DFT results

Crystal  Space group  Case  Functional  Remark  Surface energy per unit area [J m-2]
LiBH3  P2_1/c  (001) surface  r²SCAN+rVV10  -  0.35
Ca2MnF6 (calcium manganese fluoride)  P4_2/mnm  (110) surface  r²SCAN+U  -  0.56
E-phase NiTiSi  -  (210) surface, spin polarisation off  r²SCAN  -  2.25
Ta-Ni-Ga compound Ta2Ni3Ga  P6_3/mmc  (20-23) surface  r²SCAN  -  2.57
Al4SiC4  Pnma  (101) surface  r²SCAN+rVV10  -  2.29
Gd-Ni-Sn compound Gd3Ni8Sn4  P6_3mc  (0001) surface  r²SCAN  -  1.42
Cr2CdSeS3  Imm2  (001) surface  r²SCAN  -  0.77
Mn-Co-Al compound MnCoAl2  P4/mmm  (102) surface  r²SCAN  -  1.94
BaN2 (barium nitride)  C2/c  (10-1) surface  PBEsol  -  0.39
NaInSe2 (sodium indium selenide)  R-3m  (10-11) surface  r²SCAN+rVV10  -  0.53
LiP (lithium phosphide)  P2_1/c  (001) surface  r²SCAN  -  0.36
V-Zn compound V4Zn  I4/mmm  (110) surface  r²SCAN  -  2.19
BeAl2S4  I-42m  (103) surface  r²SCAN  -  0.62
BaAuO2 (barium gold oxide)  C2/m  (110) surface  r²SCAN  may be polar  1.02
C54 Al2Ru  -  (131) surface  r²SCAN  -  2.15
Mn6ZnGaN2  Fm-3m  (100) surface  r²SCAN  -  1.30
double perovskite MoZnBa2O6  -  (331) surface  r²SCAN  may be polar  1.03
Zr6ZnO (zirconium zinc oxide)  P-1  (201) surface  r²SCAN  perhaps lowered by a distortion  1.68
AgBi2F12  P-1  (100) surface  r²SCAN+rVV10  -  0.23
Ti-V compound TiV5  C2/m  (310) surface  r²SCAN  -  2.34
Y3Ni2Si2 (yttrium nickel silicide)  Immm  (001) surface, spin polarisation off  r²SCAN  -  0.87
Ti3TaGa2N2 (titanium tantalum gallium nitride)  P3m1  (01-11) surface  r²SCAN  -  1.98
BaSi2-type SrGe2  -  (100) surface  r²SCAN  -  0.54
Ba3MoO6 (barium molybdenum oxide)  P2_1/c  (010) surface  r²SCAN  -  0.65